Simulation summary

crystal; observed; functional; computed lowest direct bandgap [eV]
rock-salt PbSe; smallest direct gap = 0.29 eV (rocksalt, 300 K, direct); B3PW91; 1.114